Simulation summary

[r²SCAN] Sr6AsP2At3 in C2/m, -1% uniaxial strain along [100]: volume = 36.4 Å³ per atom
[GGA-PBEsol] ScMnSi in P4/nmm: volume = 15.5 Å³ per atom